DFT results

r2SCANh run on Ca2SnAsS6O24 in R3 finished: magnetic moment per atom = 0.0 μ_B/atom
r2SCAN run on Zr2LaBaSbO5 in P4/nmm finished: magnetic moment per atom = 0.0 μ_B/atom
r2SCAN run on InFe2NiTe3 in C2/m finished: magnetic moment per atom = 0.0 μ_B/atom
r2SCAN run on SnNiBaSe2S2 in P4/nbm finished: magnetic moment per atom = 0.0 μ_B/atom
r2SCAN run on SnCd14Se16 in Cm finished: magnetic moment per atom = 0.0 μ_B/atom
r2SCAN run on ZrCa6O8 in Fmmm finished: magnetic moment per atom = 0.0 μ_B/atom
r2SCAN run on BeP2 (beryllium diphosphide) in C2/c finished: magnetic moment per atom = 0.0 μ_B/atom
HSE06 run on β-Mn-type Al2Mo3C finished: magnetic moment per atom = 0.0 μ_B/atom
r2SCAN run on ZrCa2O4 in Pbam finished: magnetic moment per atom = 0.0 μ_B/atom
r2SCAN run on FeMgSr2Si4O12 in I4 (remark: the magnetic order is undecided) finished: magnetic moment per atom = 0.2 μ_B/atom
r2SCAN run on GaPt6Dy2 in C2/m (remark: 4f moments left out) finished: magnetic moment per atom = 0.0 μ_B/atom
r2SCAN run on NiAs-type MgSe in P63/mmc finished: magnetic moment per atom = 0.0 μ_B/atom
r2SCAN run on ZnNiLa in C2/m finished: magnetic moment per atom = 0.0 μ_B/atom
r2SCAN+rVV10 run on TlTaWMoSe6 in P-6 finished: magnetic moment per atom = 0.0 μ_B/atom
r2SCAN+D4 run on GeSeS in P-1 finished: magnetic moment per atom = 0.0 μ_B/atom
r2SCAN+U run on ordered Cs0.5Li0.5Ni3SbO6 in C2/m (remark: the magnetic order is undecided) finished: magnetic moment per atom = 0.2 μ_B/atom
PBEsol run on Zn2CaGe2 in I4/mmm finished: magnetic moment per atom = 0.0 μ_B/atom
r2SCAN run on Na2MoO4 (disodium molybdate) in Fddd finished: magnetic moment per atom = 0.0 μ_B/atom
r2SCAN run on Ta4Ir4Sr7KO24 in P-1 (remark: the magnetic order is undecided) finished: magnetic moment per atom = 0.0 μ_B/atom
HSE06 run on ordered HgSe0.25S0.75 in P-43m finished: magnetic moment per atom = 0.0 μ_B/atom
r2SCAN+rVV10 run on GaCl3 (gallium chloride) in P-31m finished: magnetic moment per atom = 0.0 μ_B/atom
HSE06+D3 run on ordered CdSe0.8S0.2 in P3m1 finished: magnetic moment per atom = 0.0 μ_B/atom
HSE06 run on Ti2GeO6 in Pnnm finished: magnetic moment per atom = 0.0 μ_B/atom
r2SCAN run on Co2W3C in P4_132 finished: magnetic moment per atom = 0.5 μ_B/atom
r2SCAN run on Pb2Hf3N2 in P6_3/mmc finished: magnetic moment per atom = 0.0 μ_B/atom
r2SCAN run on Zr8N5 in P-4m2 finished: magnetic moment per atom = 0.0 μ_B/atom
r2SCAN run on Zr2NaN2Cl2 in R-3m finished: magnetic moment per atom = 0.0 μ_B/atom
HSE06 run on Ba12H5F19 in P-42m finished: magnetic moment per atom = 0.0 μ_B/atom
r2SCAN run on AlVSi10C12 in P-42m finished: magnetic moment per atom = 0.0 μ_B/atom
r2SCAN run on Au2Pt6CaNaB2 in P6/mmm finished: magnetic moment per atom = 0.0 μ_B/atom
r2SCAN run on Ti(CO3)2 (titanium(IV) carbonate) in P2_1/c finished: magnetic moment per atom = 0.0 μ_B/atom
r2SCANh run on Hf11ScN16 in P2 finished: magnetic moment per atom = 0.0 μ_B/atom